DFT results

Calculations on ZnAl2Te4 [I-4] with HSE yield a calculated bandgap energy of 2.51 eV.
Calculations on AlGa2PAs2 [I-4m2] (uniaxial [100] strain of +2%) with r²SCAN yield a static relative permittivity of 11.8.
Calculations on K2GaScO4 [P2/m] with HSE yield an atomic volume of 12.9 Å^3/atom.
With r2SCAN+D4, we obtain for CuBC4N4 [P-43m] (uniaxial [001] strain of -3%) an atomic volume of 15.4 Å^3/atom.